Calculated properties

PET-OMat-S (machine-learned potential) predicts that Mg2Zn3CdSe6 (P1) has a transverse speed of sound in a polycrystal of 2.128 km/s and an elastic Debye temperature of 240.3 K.
GGA-PBEsol predicts that Ge4 Si1 Sn5 (No. 44) has a transverse speed of sound in a polycrystal of 2.283 km/s and an elastic Debye temperature of 248.8 K.